orthorhombic ScMg2Ag in Cmcm, orthorhombic; r2SCAN meta-GGA; unscreened free-carrier plasma energy ħω_p: 3.72 eV; minimum Drude plasma frequency over polarization directions: 3.65 eV; lowest plasmon energy: 10.89 eV; plasmonic figure of merit −ε′/ε″ at 633 nm: 0.87; absorptance averaged over the solar spectrum in the opaque limit: 34 %; visible light transmittance of a 10 nm film: 35 %
tetragonal La2CoCuN in P4/mmm, tetragonal; r2SCAN meta-GGA; E_f: -0.6 eV atom⁻¹